crystal; case; theory; mean S-Ru bond length to the surface [angstrom]; mean net Bader charge of the largest adsorbed fragment per molecule [e]; shift in the slab cell's dipole moment on inhibitor coverage, relative to the uninhibited surface (positive end towards vacuum counted as positive) [e Å]
bare (0001) face of ruthenium; inhibitor layer of 1,2-ethanedithiol (bound by ethanedithiol → C2H5S2* + ½ H2), 1.57 nm² periodic slab, molecular surface concentration 0.6 nm⁻²; r2SCAN+rVV10; 2.32; -0.33; 0.85